Calculated properties

crystal  space group  case  method  atomic volume [Å^3/atom]
strontium zirconium oxide Sr6ZrO8  No. 225  +1.5% uniaxial strain along [111]  PBEsol  17.2
magnesium lanthanum tantalum oxide Mg2LaTaO6  No. 148  -  AM05  12.8
intermetallic SrCu2Al9  No. 191  -  rMS-RPBEl  18.6
lithium rhenium oxide Li3ReO4  No. 121  at 10 GPa  HSEsol+SOC  9.2